Crystal, Symmetry, System, Functional, Result
PbSiBr6, "C2, #5", lattice parameters set to PbSiCl6 values, PBE+D3(BJ), mean distance to the nearest neighbour 2.475 Å; mean distance from the Br site to its first shell of neighbours 2.417 Å
Al2In3P5, "R3m, #160", "uniaxial strain ∥ [0001]: +2.4%, transverse dimensions constant", DFT-PBEsol, mean distance to the nearest neighbour 2.466 Å; shortest distance from Al to its first shell of neighbours 2.388 Å; longest distance from Al to its first shell of neighbours 2.450 Å
Pb2Ge3C5, "C2, #5", lattice parameters set to Pb2Si3C5 values, DFT-PBE, mean distance to the nearest neighbour 1.995 Å; mean distance from the Ge site to its 4 nearest neighbours 1.952 Å
cubic perovskite AlLaO3, -, "+0.75% shear, axes [110] and [001]", DFT-PBE, mean distance to the nearest neighbour 2.065 Å; shortest distance from O to its first shell of neighbours 1.908 Å; longest distance from O to its first shell of neighbours 1.908 Å
Sn3SiSe8, "C2/m, #12", lattice parameters set to Ti3SiSe8 values, DFT-PBEsol, mean distance to the nearest neighbour 2.442 Å; mean distance from the Sn site to its 6 nearest neighbours 2.588 Å
GaBaBO3F2, "P-62c, #190", lattice parameters set to BaAlBO3F2 values, DFT-PBEsol, mean distance to the nearest neighbour 1.763 Å; mean distance from the Ga site to its 5 nearest neighbours 1.897 Å
TiTaSi2, "Cmmm, #65", lattice parameters set to HfTiSi2 values, DFT (LDA), mean distance to the nearest neighbour 2.627 Å; mean distance from the Ta site to its 12 nearest neighbours 2.819 Å
SnZrS2Se2, -, freestanding sheet, DFT-PBEsol, mean distance to the nearest neighbour 2.608 Å; height between the outermost atoms 3.290 Å; lattice constant a 3.658 Å; lattice constant b 6.501 Å; mean distance from the Zr site to its 6 nearest neighbours 2.644 Å
SnHfS4, "P-3m1, #164", "+1.6% (0001) biaxial strain, out-of-plane dimension fixed", PBE+D3(BJ), mean distance to the nearest neighbour 2.573 Å; shortest distance from Hf to its first shell of neighbours 2.557 Å; longest distance from Hf to its first shell of neighbours 2.557 Å
Zn2YbSb2, "P-3m1, #164", lattice parameters set to YbMg2Sb2 values, DFT-PBEsol, mean distance to the nearest neighbour 2.876 Å; mean distance from the Zn site to its 4 nearest neighbours 2.786 Å
Sn8AuPd, "C222, #21", "+2% (001) biaxial strain, out-of-plane dimension fixed", DFT-PBEsol, mean distance to the nearest neighbour 2.819 Å; shortest distance from Pd to its first shell of neighbours 2.807 Å; longest distance from Pd to its first shell of neighbours 2.816 Å
In2AlAs3, I-4m2, on the lattice of In2AlP3, DFT-PBEsol, mean distance to the nearest neighbour 2.460 Å; mean distance from the As site to its 4 nearest neighbours 2.486 Å